According to HSE03, Ta₂Si in I4/mcm has an average DOS within approximately ±0.4 eV of the Fermi level of 0.459 states/eV per atom.